Simulation summary

MnNi4(110) [I4/mmm] (5.1-Å-thick slab) was studied in vdW-DF (remark: doubtful), where its density of states N(E) averaged over approximately EF ± 0.2 eV equals 2.270 states/eV per atom.
Experiment gives bulk LiCl (rock salt, Fm-3m) a band gap of 9.4 eV (mostly low-temperature values). B1 lithium chloride(110) (14.3-Å-thick slab) was studied in revTPSS, where its calculated energy gap equals 5.53 eV.
Ga2Al3P4As [R3m] was studied in DFT (PBE), where its elastic stiffness coefficient c13 equals 37.08 GPa, its elastic stiffness coefficient c33 equals 156.6 GPa and its elastic stiffness coefficient c44 equals 41.40 GPa.
Within DFT (PBEsol), a neutral Ti monovacancy in rutile titanium dioxide [P4_2/mnm] (O-rich chemical potentials, 48 atoms per supercell, biaxial ε∥ = -1% in (001)) is found to have a formation enthalpy of 5.63 eV.